Simulation summary

At the HSE06 hybrid DFT level, the MoV$_{10}$ (100) surface [No. 12] (film 5.3 angstroms in thickness) (remark: doubtful: it includes the strain energy of another functional's geometry) shows a γ$_{surf}$ of 2.97 J/m².
At the HSE06 hybrid DFT level, Hg substituting for Zn (site 2 of 3) in Cd3Zn3S2Se4 [Cm] (1 in 9) shows a substitution energy E$_{sub}$ of 1.21 eV.
According to HSE06 hybrid DFT, InVTi [No. 107] has a Poisson's ratio (Hill) of 0.210, a polycrystalline longitudinal elastic wave velocity v$_{l}$ of 5.588 km/s, a speed of sound (shear waves, polycrystal) of 3.384 km/s and a Θ$_{D}$ (elastic) of 427.0 K.
According to HLE16, the CuKTe (11$\bar{2}$0) surface [No. 187] (film 15.4 angstroms in thickness) has an electron affinity (EA) of 2.62 eV.